crystal & space group & case & method & volume [Å³/atom] \\
\hline
ZrTiVSi3 & Amm2 & - & PET-MAD-S 1.6 (machine-learned potential) & 16 \\
FeCoPtNi & Pmm2 & -0.8% uniaxial strain along [010] & EAM (force field) & 12 \\
ZrScPb$_2$ & Pmmm & - & PET-OMat-S (machine-learned potential) & 24 \\
ZrRuN2 & R-3m & - & WC & 10 \\